Crystal, Symmetry, System, Theory, Work function [eV]
CoPdNi4, P3m1, "(11-20) surface, 7.6 Å film", AM05, 4.15
SnTi2N(11-20), "R3m, rhombohedral", 4.6 Å film, PBEsol, 3.43
Ga3MnCa3Ge2, -, "(10-10) film, about 12 Å thick (on the ordered crystal's own axes)", PBEsol, 3.00
Mn3CrV4(110), "P4/mmm, tetragonal", 8.0 Å film, r2SCAN, 4.83